When a defect pair of a N substitutional on O and a Ga substitutional on Hf in HZO (HfZrO₄) [Pc, No. 7] (polar orthorhombic phase, Hf and Zr in alternate (001) planes, charge +3, spin 1/2, on the O site with 1 Hf and 2 Zr at a mean 2.11 Å, about C1 symmetry, nucleus: Zr with 7 O at 2.03 to 2.36 Å, 3.31 Å from the atom with the most spin) is calculated with DFT-HSE06 (remark: the isotropic part is numerically unsure by about 3 MHz; the isotropic part lacks core polarization), the a_iso(⁹¹Zr) is -12.4 MHz.
When Nb on Zr's site in monoclinic ZrO2 [P21/c] (charge -1, spin 1, about C1 symmetry, nucleus: Zr with 7 O at 2.05 to 2.29 Å, 3.43 Å from the atom with the most spin) is calculated with PBEsol on HSE06 geometries (remark: hardly checked against measurements for such a metal; the isotropic part is numerically unsure by about 3 MHz; the isotropic part lacks core polarization), the a_iso(⁹¹Zr) is -2.56 MHz.